Tl3HgBr5 (space group P4/mmm, no. 123) was studied in r2SCAN+rVV10, where its lowest zone-centre optical mode frequency equals 8 cm^-1, its max. Gamma-point phonon frequency (incl. LO/TO splitting) equals 205 cm^-1 and its average frequency of the IR-active modes equals 21 cm^-1.
KYS2 (space group R-3m, no. 166) was studied in r2SCAN+rVV10, where its lowest zone-centre optical mode frequency equals 112 cm^-1 and its max. Gamma-point phonon frequency (incl. LO/TO splitting) equals 323 cm^-1.
Bi2S3 (space group Pnma) was studied in r2SCAN+rVV10, where its lowest zone-centre optical mode frequency equals 13 cm^-1, its max. Gamma-point phonon frequency (incl. LO/TO splitting) equals 313 cm^-1 and its average frequency of the IR-active modes equals 70 cm^-1.
Sn2TeI2 (space group R-3m, no. 166) was studied in r2SCAN+rVV10, where its lowest zone-centre optical mode frequency equals 40 cm^-1, its max. Gamma-point phonon frequency (incl. LO/TO splitting) equals 144 cm^-1 and its average frequency of the IR-active modes equals 41 cm^-1.